Calculated properties

## alpha-cristobalite SiO2 (101) surface carrying 4.9 × 10¹⁴ single silanols/cm², band of the symmetric N-H stretch of NH2 bonded to N and Ru (one mode per cell) at the reacting site after the step O-Ru(EtCp)* + N2H4 → O-Ru(NHNH2)* + EtCpH (earlier: Ru(EtCp)(dmpd) binds at O-H and loses dmpd as Hdmpd; dmpd = 2,4-dimethylpentadienyl), lateral cell size 1.6 nm²
rev-vdW-DF2 results
remark: the product may have lower forms
average interatomic distance in the bonds that stretch: 1.028 Å

## indium gallium oxide (amorphous, 1 In per 1 Ga), O atom (neighbours Ga at 2.00 Å (which has 4 O), In at 2.15 Å (5 O), In at 2.24 Å (6 O), In at 2.39 Å (6 O); 2.19 Å from the defect) at an O vacancy (charge +2; the missing O was bonded to 1 In and 3 Ga; nearest metals Ga at 2.2 Å, Ga at 2.3 Å, Ga at 2.3 Å, In at 2.7 Å and Ga at 3.0 Å)
r²SCAN ΔSCF results
remark: not checked against measurements; a learned potential made the glass; without the cell's charged background, about 0.2 eV higher per unit of positive charge
O 1s core-level binding energy shift relative to the O average in the defect-free film: 0.22 eV

## initially clean ZrN(100) after adsorption of 9.5 I atoms per nm², reaction I(g) → I(surface), lateral cell area of 0.84 nm²
rev-vdW-DF2//r²SCAN+rVV10 results
remark: not checked against measurements
coverage-averaged reaction energy, 0 → this coverage: -2.44 eV

## protonolysis reaction Nb(NH2)2F3(g) + NH3(g) → Nb(NH2)3F2(g) + HF(g)
ωB97X-D3(BJ) results
ΔS of reaction at 1 bar and 298 K: -10.6 J/(mol K)
change in zero-point energy on reaction: -4.2 kJ/mol

## ligand redistribution between Al(CH3)F2 and Al(CH3)3 in the gas phase, giving 2 Al(CH3)2F
ωB97X-D3(BJ) results
ΔS of reaction at 1 bar and 298 K: 18.6 J/(mol K)
change in zero-point energy on reaction: -0.1 kJ/mol

## a shorted capacitor of wurtzite Al0.67Sc0.33N (0001) between Ti-ended TiN(111) electrodes, 8 cation planes thick, ordered alloy with zigzag chains of the rarer cation, rock-salt TiN strained to fit the film, abrupt single-domain model, with Ru in place of the metal of the electrode's first plane at its top interface, polarized away from the top interface
r²SCAN+rVV10 results
remark: the same calculation in HSE06 missed its lab check; the electrode is strained by up to 5.6%; an electrode reconstructed
Schottky barrier for electrons ΦBn (P away from the contact): 1.70 eV
electron Schottky barrier height with polarization pointing toward the interface: 1.66 eV
φBp at the interface where P points from the electrode into the film: 1.63 eV
p-type SBH (polarization into the interface): 1.66 eV

## InGaZnO4 (amorphous, low density, 4.75 g/cm³), O atom (neighbours Ga at 1.90 Å (which has 3 O), In at 2.21 Å (6 O), In at 2.23 Å (5 O), Zn at 2.35 Å (4 O); 2.82 Å from the defect) at an O vacancy holding one H (charge 0; as H on metal; the missing O was bonded to 2 In, 1 Ga and 1 Zn; nearest metals In at 1.9 Å, In at 2.5 Å, Zn at 2.6 Å, Ga at 2.9 Å and Zn at 3.4 Å)
LAK on r²SCAN geometries results
remark: not checked against measurements; a learned potential made the glass; it may ionize in a larger cell; this form is never the stable one in HSE06
¹⁷O Fermi contact term: -99.0 MHz
¹⁷O hyperfine coupling Axx (smallest-magnitude principal value): -88.0 MHz
principal ¹⁷O hyperfine coupling constant of intermediate magnitude: -89.0 MHz
principal value of A(¹⁷O) with the largest magnitude: -121 MHz

## BaF2 in Fm-3m, fluorite-type structure, in shear on (001) along [100], other stresses relaxed
RPBE results
Cauchy shear stress τ under 1.4% shear deformation: 0.28 GPa
Cauchy shear stress τ under 3.5% shear deformation: 0.68 GPa
Cauchy shear stress τ under 7% shear deformation: 1.35 GPa
Cauchy shear stress τ under 10.5% shear deformation: 2.02 GPa
Cauchy shear stress τ under 14% shear deformation: 2.66 GPa
Cauchy shear stress τ under 17.5% shear deformation: 3.26 GPa

## the gas-phase protolysis Cu(dmap)2 + H2O2 → Cu(dmap)(OOH) + Hdmap, Hdmap: 1-dimethylamino-2-propanol, dmap: 1-dimethylamino-2-propoxide
r²SCAN-D4//ωB97X-D3(BJ) results
remark: the same calculation in ωB97M-V missed its lab check on transition metals' reaction enthalpies
enthalpy of reaction at 298 K: 58.8 kJ/mol

## zinc-blende SiGe in F-43m, cubic, Hg_Si center, an ordered alloy, charge 0, spin 1, about C3v symmetry, nucleus: Si with 4 Ge at 2.36 to 2.41 Å, 2.36 Å from the atom with the most spin, mean of 3 alike
HSE results
remark: the ground state is unsure; the isotropic part lacks core polarization
isotropic hyperfine constant a(²⁹Si): 3.85 MHz
anisotropic part b of the silicon-29 hyperfine interaction (where A∥ = a + 2b): -0.59 MHz

## the gas-phase ligand exchange Ru(C2H5)Cp(CO)2 + Al(CH3)3 → Ru(C2H5)(CH3)(CO)2 + Al(CH3)2Cp
PBE0-D3(BJ)//ωB97X-D3(BJ) (ωB97X-V for some structures) results
remark: not checked against measurements
enthalpy of reaction at 298 K: 165.1 kJ/mol

## the reaction Si2H6* → SiH3SiH2* + H* on Co/Si-terminated CoSi(100) precovered with 3.4 CH2CHCH2 per nm², 1.17 nm² cell
optB88-vdW//rev-vdW-DF2 results
remark: the same calculation in rev-vdW-DF2 missed its lab check on clean surfaces' barriers; the layer rearranges into a higher form than its reference, and a lower one may exist; an adsorbed state may be short-lived; it may split as it lands
activation energy from the adsorbed reactant: 0.12 eV